First-principles data

Boltzmann equation in PET-MAD, on a structure that the potential relaxed and DFT didn't predicts that NaCu3TiSe4 [P-43m] (temperature: 300) has a wave-like tunneling fraction of κL at 300 K from the Boltzmann transport equation with a machine learning potential of 8.76 %, a Γ_4ph/Γ_total of heat-carrying modes (300 K, BTE, ML potential) of 14.2 %, a Λ50 at 300 K (phonon BTE, MLIP) of 14.6 nm, a κph(300 K) along a from Boltzmann transport with a machine-learned force field of 1.77 W/(m·K), a κph,b (300 K, MLIP + BTE) of 1.77 W/(m·K) and a phonon thermal conductivity along the c axis at 300 K from the BTE with an ML potential of 1.77 W/(m·K).

Boltzmann equation in PET-MAD, on a structure that the potential relaxed and DFT didn't predicts that Ca2Mg2AlON3 [P3m1] (temperature: 300, grain: 20) has a wave-like tunneling fraction of κL at 300 K from the Boltzmann transport equation with a machine learning potential of 2.40 %, a Γ_4ph/Γ_total of heat-carrying modes (300 K, BTE, ML potential) of 5.5 %, a Λ50 at 300 K (phonon BTE, MLIP) of 23.3 nm, a κph(300 K) along a from Boltzmann transport with a machine-learned force field of 15.53 W/(m·K), a κph,b (300 K, MLIP + BTE) of 15.53 W/(m·K) and a phonon thermal conductivity along the c axis at 300 K from the BTE with an ML potential of 7.42 W/(m·K).